Calculated properties

Q: What does PBEsol give for 3C-SiC (space group No. 216) (at 5 GPa)?
A: The unit cell dimension a is 4.325 Å, the calculated density is 3.291 g/cm3, the average nearest-neighbor distance ⟨d_NN⟩ is 1.873 Å, the shortest center-to-vertex distance in the C coordination polyhedron is 1.873 Å, the longest C–X distance (X = first-shell neighbor) is 1.873 Å and the relative volume variation is -2.146 %.
Experiment gives SiC (3C, F-43m) at ambient pressure a = 4.357 Å and a density of 3.21 g/cm³.